Formula  Symmetry  System  Method  Remark  Result  experiment
Mg₃Nb₆O₁₁  P-3m1  -  r2SCAN+rVV10  -  formation energy -2.73 eV atom⁻¹  -
ordered GaSb₀.₅P₀.₅  Pna2₁  -  r2SCAN+rVV10  -  shear modulus of elasticity 45 GPa; modulus of elasticity in tension 111 GPa  -
Li8Cd4InSn2SbTe16  P-4m2  interstitial Ag  r2SCAN+rVV10  -  relaxation volume of one Ag interstitial 16.0 Å³; ΔM_tot of the cell on adding one Ag atom 0.87 Bohr magnetons  -
BaSiC₃  R-3m  dilute O solute  r2SCAN meta-GGA  -  E_sol(O_C) 2.43 eV; C-site substitutional solution enthalpy of O at solute saturation 7.74 eV; relaxation volume of O on the C site 0.3 Å³  -
Y₅Ag₂Sb  I4/mcm  (102) face  r2SCAN+rVV10  -  workfunction 3.25 eV  -
Ba₃O(O₂)₂  I4mm  (110) face  r2SCAN meta-GGA  -  IP 3.07 eV  -
MgTiO₂  R-3m  -  HSE06 hybrid DFT  -  volume 9.7 Å^3/atom  -
MgPt₂Ga  I4/mmm  -  r2SCAN meta-GGA  -  shear modulus of elasticity 65 GPa; modulus of elasticity in tension 173 GPa  -
Mn₁₅O₁₆  Pmm2  -  r2SCAN+U  -  max. atomic moment 4.19 Bohr magnetons; μ_0M_s 0.00 T; absolute value of the spin polarization at EF 0.00 %; lowest energy among non-FM spin configurations, referenced to FM -38 meV per magnetic atom  -
Y₅Rh₄  Pnma  (100) face  r2SCAN meta-GGA  perhaps lowered by a distortion  γ_surf 1.21 J/m2  -
Li10RhIrPd8In12  F-43m  -  r2SCAN+rVV10  -  total magnetic moment per atom 0.00 μB per atom  -
CaTiTeO₆  P2₁/c  -  r2SCAN meta-GGA  -  volume 12.1 Å^3/atom  -
Ni27Au14Ge10  P-3  (0001) surface, slab: large  learned potential, on a structure that it relaxed and DFT didn't  -  MLIP adsorption energy of C (MLIP-relaxed structure, no DFT relaxation) 4.21 eV; ML-potential ΔE_ads(CH₃) on the ML-relaxed, not DFT-relaxed, structure 0.99 eV; adsorption energy difference (C minus CH₃) from a machine-learning interatomic potential at its own optimized geometry without DFT reoptimization 3.22 eV  -
Li₂Zn₃SnS₆  P-42₁m  -  HSE06 hybrid DFT  -  computed smallest direct gap 3.07 eV; computed band-gap energy (incl. SOC) 2.99 eV  -
Li₂BaSrSb₂  P-3m1  (01-12) face  r2SCAN meta-GGA  -  γ_surf 0.63 J/m2  -
rock-salt CdS  Fm-3m  -  HSEsol  -  computed band gap 1.10 eV  CdS (hexagonal (greenockite)): band gap 2.42 eV (direct)
TbCu₄Cd  F-43m  (311) face  r2SCAN meta-GGA  -  γ_surf 1.51 J/m2  -
SrGa₂O₄  Pnma  -  r2SCAN meta-GGA  -  shallow-donor binding energy in the hydrogenic effective-mass approximation 22.3 meV; aB* of a hydrogen-like donor 21.1 angstrom; static permittivity εs in the screened Coulomb potential of a point charge 15.2  -
BeTi₁₆V₇O₄₀  P1  -  r2SCAN+U  -  shear modulus of elasticity 84 GPa; modulus of elasticity in tension 218 GPa  -
Sc₂WRe₃  P6₃/mmc  -  r2SCAN meta-GGA  -  bulk modulus B 226 GPa  -
CaAg₁₆In₁₅Se₁₆S₁₅At  P1  -  HSEsol  -  computed band gap 1.20 eV  -
MgZnAl2GeTe3  Pc  -  DD-r2SCANH with spin-orbit coupling  -  computed band gap 2.05 eV  -
Mg5Bi2Te2  P42/nmc  -  r2SCAN+rVV10  -  formation energy -0.62 eV atom⁻¹  -
CuMg₂InW₄O₁₆  P2/c  (010) face  the study of adsorption in HSE06+D4 (starting from r2SCAN's structures)  -  adsorption energy E_ads of CO calculated using HSE06 with the D4 dispersion correction -0.89 eV  -
Hf₁₂O₂₃  C2  (010) face  r2SCAN meta-GGA  -  γ_surf 1.44 J/m2  -
LiBe₂BO₄  Pmn2₁  -  r2SCAN meta-GGA  -  bulk modulus B 199 GPa  -
GaAl2Sb3  I-4m2  (116) surface  r2SCAN meta-GGA  -  IP 4.97 eV  -
CsAgZrSeS2  P21/m  -  r2SCAN meta-GGA  -  volume 27.1 Å^3/atom  -
ZrTiFeNiSb2  R3m  -  r2SCAN+rVV10  -  bulk modulus B 148 GPa  -
Ba₂CaIn₂O₆  I4/mmm  -  HSE06 hybrid DFT  -  computed band gap 2.33 eV  -
BaPbSnTeSe₂  Pmn2₁  -  r2SCAN+rVV10  -  computed band gap 0.46 eV  -
HfTi3C4  Pm-3m  -  r2SCAN+rVV10  -  bulk modulus B 257 GPa  -